crystal & system & functional & remark & Fermi contact term for ¹¹⁵In [MHz] & principal ¹¹⁵In hyperfine coupling constant of least magnitude [MHz] & intermediate-magnitude principal value of the ¹¹⁵In hyperfine tensor [MHz] & ¹¹⁵In hyperfine coupling tensor principal component (largest in magnitude) [MHz] \\
\hline
amorphous oxide with a metal composition of In:Ga:Zn = 1:1:2 & In atom (neighbours O at 2.06, 2.13, 2.15 and 2.23 Å; H at 1.93 Å; nearest metal Zn at 3.03 Å; 1.93 Å from the defect) at an O vacancy holding one H (charge 0; as H on metal; the missing O was bonded to 2 In and 2 Zn; nearest metals In at 2.0 Å, Zn at 2.1 Å, In at 2.2 Å, Zn at 2.2 Å and Zn at 3.5 Å) & HSE06 on r²SCAN geometries & not checked against measurements; a learned potential made the glass; this method's Ga and In couplings were 30 to 70% too small in two measured radicals; the isotropic part lacks core polarization; this form is never the stable one in HSE06 & 235 & 221 & 223 & 261 \\